formula  symmetry  functional  result
CuAu-ordered GaInP₂  -  GFN1-xTB (tight binding)  Hill-averaged shear modulus G_H 32.26 GPa; Hill-averaged Young's modulus 84.23 GPa; elastic stiffness constant C11 120.8 GPa; elastic stiffness constant C12 38.39 GPa; elastic stiffness constant C13 57.20 GPa; elastic stiffness constant C33 102.8 GPa
HfVP₂ (hafnium vanadium phosphide)  Imm2  DFT (PBEsol)  magnetic moment per atom 0.00 μ_B/atom